First-principles data

crystal & space group & system & theory & remark & result \\
\hline
Sr3V2O8 & C2, #5 & +0.8% (001) biaxial strain & HSE06+BSE & - & binding energy of the lowest direct exciton 1.938 eV; energy of the lowest bright exciton 3.851 eV; refractive index at 589 nm with excitons 1.994 \\
KPuCO5 & P63/mmc, #194 & - & GGA-PBEsol & without LO-TO splitting & highest zone-center phonon frequency 1472 cm-1 \\
Ba3Ge2Si2 & Immm & +0.75% biaxial strain in the (001) plane & r²SCAN & - & longest distance from Ge to its first shell of neighbours 2.505 Å; strain normal to the (001) plane -0.361 % \\
CaRhCoSnSi & Imm2, #44 & - & r²SCAN & - & calculated band gap 0.0 eV \\
B2 NiTi & - & under 16 GPa & DFT-LDA & - & density of states within about 0.2 eV of the Fermi level 1.309 states/eV per atom; mean Fermi velocity 3.638 10⁵ m/s \\
BaSr3O3 & Imm2, #44 & -0.5% (001) biaxial strain & GGA-PBEsol & doubtful: the gap is so narrow that the bands may be inverted & hole mass (harmonic mean over directions) 0.469 m_e \\
FeRhNi4 & Amm2 & +2% biaxial strain in the (001) plane & BEEF-vdW & - & density of states within about 0.2 eV of the Fermi level 0.957 states/eV per atom; spin polarisation near the Fermi level -62.87 %; largest spin moment on one atom 2.870 μB \\
Fe2AuPdNi4 & P4/mmm, #123 & - & GGA-PBEsol & - & bulk modulus 208 GPa \\
Ag2HfSe3 & C2/m, #12 & - & r²SCAN & - & mean electron effective mass 1.88 m_e \\
Na4K2I5Cl & C2/m, #12 & - & HSE & - & mean distance from the K site to its 5 nearest neighbours 3.384 Å \\
ScO2 & C2/m, #12 & -2.4% (001) biaxial strain & HSE & doubtful & hole mass (harmonic mean over directions) 2.205 m_e \\
Ni2AgCu5 & C2/m & +2% biaxial strain in the (010) plane, other dimensions held & HSE & - & density of states within about 0.2 eV of the Fermi level 0.257 states/eV per atom; spin polarisation near the Fermi level -15.02 %; largest spin moment on one atom 0.888 μB \\
RuPN & Cm, #8 & - & r²SCAN & - & volume 12 Å³/atom \\
LaNiNb2O7F & P4/mmm, #123 & - & MACE-MPA-0 (machine-learned potential) & - & volume 15 Å³/atom \\
MgNi2Te3 & P6322 & +1.6% biaxial strain in the (0001) plane & WC & - & calculated band gap 0.0 eV \\
C3H9ClSi & P21/m & +3% biaxial strain in the (100) plane & r2SCAN+D3(BJ) & - & energy relative to the unstrained cell 0.832 meV/atom; mean in-plane stress, positive in tension 0.365 GPa \\